Computed values

compound	space group	functional	result
ZrPd	P4/nmm	r2SCAN	elastic constant C13 99.72 GPa; elastic constant C33 198.0 GPa; elastic constant C44 59.93 GPa; Poisson's ratio (Hill average) 0.333; longitudinal speed of sound in a polycrystal 4.717 km/s; transverse speed of sound in a polycrystal 2.361 km/s
Ca₂In	Pnma	LAK	density of states within about 0.4 eV of the Fermi level 0.710 states/eV per atom